{"compound": "Ca2Fe2O7", "space_group": "Fd-3m", "method": "r2SCAN+U", "μ_0M [T]": 0.57, "DOS spin polarization at E_F [%]": 100}
{"compound": "Ca3Mg3In2Ga", "space_group": "P-62m", "method": "r2SCAN", "imaginary part of the interband dielectric function at 0.5 eV": 42, "imaginary part of the interband dielectric function at 0.75 eV": 21, "imaginary part of the interband dielectric function at 1 eV": 26, "imaginary part of the interband dielectric function at 1.25 eV": 29, "imaginary part of the interband dielectric function at 1.5 eV": 32, "imaginary part of the interband dielectric function at 2 eV": 16}
{"compound": "PaHBr2", "space_group": "P6_3/mmc", "method": "r2SCAN+rVV10", "site-resolved magnetic moment (Pa) [μB]": 1.16, "site-resolved magnetic moment (H) [μB]": 0.03}
{"compound": "Fe3CoNi6", "space_group": "P21/m", "method": "r2SCAN", "site-resolved magnetic moment (Co) [μB]": 1.97}